Cd₄ZnSe₄S (space group Cm, monoclinic)
functional: DFT-PBEsol
hole conductivity effective mass (directional harmonic mean): 0.175 m_e
ΔH_mix relative to Cd₄ZnS₅ (Cm) and Cd₄ZnSe₅ (Cm): 6.319 meV per atom

ScIn₂Al₃Mg₃O₁₂ (space group Cm, monoclinic)
functional: LAK
remark: doubtful
hole conductivity effective mass (directional harmonic mean): 2.423 m_e

sodium lithium oxide (Na₇LiO₄) (space group P-43m, cubic)
functional: LDA (VWN)
remark: doubtful
hole conductivity effective mass (directional harmonic mean): 1.296 m_e

Bi₈O₈Te₃Se (space group C2/m, monoclinic)
functional: r2SCAN+D4
remark: doubtful
hole conductivity effective mass (directional harmonic mean): 0.373 m_e

Sb2Se3 (space group Pnma), sheet, 1 layer
functional: DFT (LDA)
hole conductivity effective mass (directional harmonic mean): 0.860 m_e

ScAgP2S6 (space group P-31c), sheet, 1 layer
functional: DFT-r2SCAN
remark: doubtful
hole conductivity effective mass (directional harmonic mean): 0.815 m_e

lanthanum lutetium scandium oxide (La₂LuScO₆) (space group Pm, monoclinic)
functional: RPBE
remark: doubtful
hole conductivity effective mass (directional harmonic mean): 2.469 m_e

CdCl2 (space group R-3m), sheet, 1 layer
functional: PBE+D3(BJ)
remark: doubtful
hole conductivity effective mass (directional harmonic mean): 1.111 m_e

K₃NaTe₂O₈ (space group P-3m1, trigonal)
functional: DFT-r2SCAN
remark: doubtful
hole conductivity effective mass (directional harmonic mean): 3.044 m_e

Al₅P₂As₃ (space group Imm2, orthorhombic)
functional: DFT-PBEsol
hole conductivity effective mass (directional harmonic mean): 0.281 m_e

copper monoiodide (space group P3m1, trigonal), 2D sheet, layer count 2
functional: DFT (LDA)
hole conductivity effective mass (directional harmonic mean): 0.543 m_e

HfSSe (space group P3m1, trigonal), 2D sheet, layer count 3
functional: DFT-PBE
hole conductivity effective mass (directional harmonic mean): 0.211 m_e